Simulation summary

At the G₀W₀@r2SCAN level, Sr<sub>2</sub>MgTeO<sub>6</sub> (C2/m) shows a calculated direct–fundamental quasiparticle gap difference (G₀W₀, electron–hole interaction neglected) of 0.00 eV.
At the G₀W₀@r2SCAN level, SiNCl (Pca2<sub>1</sub>) shows a calculated direct–fundamental quasiparticle gap difference (G₀W₀, electron–hole interaction neglected) of 0.00 eV.
According to G₀W₀@r2SCAN, Ca2Sn3O8 (C2/m) has a calculated direct–fundamental quasiparticle gap difference (G₀W₀, electron–hole interaction neglected) of 0.29 eV.
At the G₀W₀@r2SCAN level, In<sub>2</sub>(CN<sub>2</sub>)<sub>3</sub> (R-3c) shows a calculated direct–fundamental quasiparticle gap difference (G₀W₀, electron–hole interaction neglected) of 0.00 eV.
At the G₀W₀@r2SCAN level, Li<sub>6</sub>Si<sub>2</sub>O<sub>7</sub> (P-42<sub>1</sub>m) shows a calculated direct–fundamental quasiparticle gap difference (G₀W₀, electron–hole interaction neglected) of 0.19 eV.
At the G₀W₀@r2SCAN level, pyrochlore In<sub>2</sub>Ge<sub>2</sub>O<sub>7</sub> shows a calculated direct–fundamental quasiparticle gap difference (G₀W₀, electron–hole interaction neglected) of 0.10 eV.
At the G₀W₀@r2SCAN level, rock-salt MgSe shows a calculated direct–fundamental quasiparticle gap difference (G₀W₀, electron–hole interaction neglected) of 0.76 eV.
At the G₀W₀@r2SCAN level, TiSnO<sub>4</sub> (P-42<sub>1</sub>m) shows a calculated direct–fundamental quasiparticle gap difference (G₀W₀, electron–hole interaction neglected) of 0.00 eV.
According to G₀W₀@r2SCAN, orthorhombic BiSbSe<sub>3</sub> has a calculated direct–fundamental quasiparticle gap difference (G₀W₀, electron–hole interaction neglected) of 0.07 eV.
At the G₀W₀@r2SCAN level, CsZnScS3 (Cmcm) shows a calculated direct–fundamental quasiparticle gap difference (G₀W₀, electron–hole interaction neglected) of 0.06 eV.
At the G₀W₀@r2SCAN level, Mg<sub>5</sub>ZnO<sub>6</sub> (C2/m) shows a calculated direct–fundamental quasiparticle gap difference (G₀W₀, electron–hole interaction neglected) of 0.44 eV.
At the G₀W₀@r2SCAN level, Cs2SCl6 (Fm-3m) shows a calculated direct–fundamental quasiparticle gap difference (G₀W₀, electron–hole interaction neglected) of 0.25 eV.
At the G₀W₀@r2SCAN level, CsIO<sub>3</sub> (R3m) shows a calculated direct–fundamental quasiparticle gap difference (G₀W₀, electron–hole interaction neglected) of 0.00 eV.
At the G₀W₀@r2SCAN level, Sr<sub>2</sub>Hf<sub>7</sub>O<sub>16</sub> (R-3) shows a calculated direct–fundamental quasiparticle gap difference (G₀W₀, electron–hole interaction neglected) of 0.21 eV.
At the G₀W₀@r2SCAN level, Sc<sub>4</sub>In<sub>2</sub>O<sub>9</sub> (P-3c1) shows a calculated direct–fundamental quasiparticle gap difference (G₀W₀, electron–hole interaction neglected) of 0.00 eV.
According to G₀W₀@r2SCAN, Zr<sub>2</sub>N<sub>2</sub>S (P6<sub>3</sub>/mmc) has a calculated direct–fundamental quasiparticle gap difference (G₀W₀, electron–hole interaction neglected) of 1.10 eV.
According to G₀W₀@r2SCAN, MgZrN<sub>2</sub> (I4<sub>1</sub>/amd) has a calculated direct–fundamental quasiparticle gap difference (G₀W₀, electron–hole interaction neglected) of 0.00 eV.
At the G₀W₀@r2SCAN level, ilmenite CdSnO3 (R-3) shows a calculated direct–fundamental quasiparticle gap difference (G₀W₀, electron–hole interaction neglected) of 0.12 eV.
According to G₀W₀@r2SCAN, PbMg8Cd3S12 (P1) has a calculated direct–fundamental quasiparticle gap difference (G₀W₀, electron–hole interaction neglected) of 0.33 eV.
At the G₀W₀@r2SCAN level, Cd3TeS2 (Fdd2) shows a calculated direct–fundamental quasiparticle gap difference (G₀W₀, electron–hole interaction neglected) of 0.00 eV.
At the G₀W₀@r2SCAN level, BaBe(PO4)F (Cc) shows a calculated direct–fundamental quasiparticle gap difference (G₀W₀, electron–hole interaction neglected) of 0.24 eV.
According to G₀W₀@r2SCAN, CaWO<sub>4</sub> (I4<sub>1</sub>/a) has a calculated direct–fundamental quasiparticle gap difference (G₀W₀, electron–hole interaction neglected) of 0.00 eV.
According to G₀W₀@r2SCAN, chalcopyrite CdSiAs2 (I-42d) has a calculated direct–fundamental quasiparticle gap difference (G₀W₀, electron–hole interaction neglected) of 0.00 eV.
According to G₀W₀@r2SCAN, spinel ZnIn2O4 (Fd-3m) has a calculated direct–fundamental quasiparticle gap difference (G₀W₀, electron–hole interaction neglected) of 0.04 eV.
According to G₀W₀@r2SCAN, Ba2HfO4 (I4/mmm) has a calculated direct–fundamental quasiparticle gap difference (G₀W₀, electron–hole interaction neglected) of 0.21 eV.
According to G₀W₀@r2SCAN, cubic SrTiO3 (Pm-3m) has a calculated direct–fundamental quasiparticle gap difference (G₀W₀, electron–hole interaction neglected) of 0.41 eV.
According to G₀W₀@r2SCAN, CaGe<sub>4</sub>O<sub>9</sub> (C2) has a calculated direct–fundamental quasiparticle gap difference (G₀W₀, electron–hole interaction neglected) of 0.00 eV.
According to G₀W₀@r2SCAN, Cs<sub>2</sub>HfO<sub>3</sub> (Cmcm) has a calculated direct–fundamental quasiparticle gap difference (G₀W₀, electron–hole interaction neglected) of 0.02 eV.
At the G₀W₀@r2SCAN level, CaFe2O4-type CaGa<sub>2</sub>O<sub>4</sub> shows a calculated direct–fundamental quasiparticle gap difference (G₀W₀, electron–hole interaction neglected) of 0.14 eV.
According to G₀W₀@r2SCAN, CaZrN<sub>2</sub> (R-3m) has a calculated direct–fundamental quasiparticle gap difference (G₀W₀, electron–hole interaction neglected) of 0.70 eV.
According to G₀W₀@r2SCAN, Ba3Sr4O7 (Immm) has a calculated direct–fundamental quasiparticle gap difference (G₀W₀, electron–hole interaction neglected) of 0.01 eV.
According to G₀W₀@r2SCAN, MgHfO<sub>3</sub> (R-3) has a calculated direct–fundamental quasiparticle gap difference (G₀W₀, electron–hole interaction neglected) of 0.00 eV.